Ni2In-type SnMg$_{2}$ was studied in PBEsol+D3, where its DOS near E$_{F}$ (about ±0.2 eV) equals 0.403 states/eV per atom.
CrSe2 (R-3m) was studied in r2SCAN meta-GGA, where its DOS near E$_{F}$ (about ±0.2 eV) equals 0.539 states/eV per atom, its Fermi-surface average of v$_{F}$ equals 3.933 10⁵ m/s, its spin polarization P close to the Fermi level equals 55.97 % and its largest local spin magnetic moment μ$_{spin}$ equals 2.756 μ_B.
Mg$_{2}$GaGe (R3m, no. 160) was studied in DFT-LDA, where its DOS near E$_{F}$ (about ±0.2 eV) equals 0.384 states/eV per atom and its Fermi-surface average of v$_{F}$ equals 8.225 10⁵ m/s.
GaRh$_{2}$Zr (I4/mmm, no. 139) was studied in mBEEF, where its DOS near E$_{F}$ (about ±0.2 eV) equals 0.257 states/eV per atom and its Fermi-surface average of v$_{F}$ equals 7.098 10⁵ m/s.
Within vdW-DF-cx, Sc2AgSn (Fm-3m) (on the lattice of Y2AgSn) is found to have a DOS near E$_{F}$ (about ±0.2 eV) of 1.217 states/eV per atom and a Fermi-surface average of v$_{F}$ of 1.825 10⁵ m/s.
Within r2SCAN meta-GGA, MnCr$_{2}$Zr (F$\bar{4}$3m, no. 216) is found to have a DOS near E$_{F}$ (about ±0.2 eV) of 0.741 states/eV per atom and a Fermi-surface average of v$_{F}$ of 3.810 10⁵ m/s.
Within DFT-LDA, Ti$_{2}$W$_{5}$Ta (I4/mmm, no. 139) is found to have a DOS near E$_{F}$ (about ±0.2 eV) of 1.056 states/eV per atom.
Within r2SCAN meta-GGA, HfAu (P4/mmm) is found to have a DOS near E$_{F}$ (about ±0.2 eV) of 0.948 states/eV per atom, a Fermi-surface average of v$_{F}$ of 5.608 10⁵ m/s, a free-carrier plasma energy averaged over all directions of 6.933 eV, a bare in-plane plasma frequency ω$_{p}$,ab of 7.292 eV, a ħω_p,c of 6.153 eV and a (ρλ)_avg over directions of 6.688 10⁻¹⁶ Ω m².